Calculated properties

GGA-PBEsol run on IrRuCsAs2 in I-4m2 finished: phonon-limited resistivity at 300 K along the best direction = 17.19 μΩ cm, ratio of the highest to the lowest resistivity by direction = 26.10, phonon-limited resistivity at 77 K by Ziman's formula = 4.40 μΩ cm, rise of the phonon-limited resistivity with temperature at 300 K = 0.36 % per K, Drude lifetime of the electrons at 300 K = 27.0 fs, plasma energy in PBEsol = 2.68 eV
GGA-PBEsol run on AlTi2C MAX phase finished: phonon-limited resistivity at 300 K along the best direction = 8.47 μΩ cm, ratio of the highest to the lowest resistivity by direction = 4.04, phonon-limited resistivity at 77 K by Ziman's formula = 0.68 μΩ cm, rise of the phonon-limited resistivity with temperature at 300 K = 0.45 % per K, Drude lifetime of the electrons at 300 K = 29.8 fs, plasma energy in PBEsol = 3.81 eV
GGA-PBEsol run on Na3Ir4Sb4 in I-43m finished: phonon-limited resistivity at 300 K along the best direction = 51.59 μΩ cm, ratio of the highest to the lowest resistivity by direction = 1.00, phonon-limited resistivity at 77 K by Ziman's formula = 10.13 μΩ cm, rise of the phonon-limited resistivity with temperature at 300 K = 0.35 % per K, Drude lifetime of the electrons at 300 K = 13.5 fs, plasma energy in PBEsol = 2.65 eV
GGA-PBEsol run on Ru2YbAs2 in I4/mmm finished: phonon-limited resistivity at 300 K along the best direction = 11.48 μΩ cm, ratio of the highest to the lowest resistivity by direction = 2.04, phonon-limited resistivity at 77 K by Ziman's formula = 2.96 μΩ cm, rise of the phonon-limited resistivity with temperature at 300 K = 0.36 % per K, Drude lifetime of the electrons at 300 K = 22.7 fs, plasma energy in PBEsol = 3.52 eV